DFT results

compound, symmetry, theory, mean atomic volume [A^3/atom]
triclinic K2Ge2O5, P1, r2SCAN, 17.4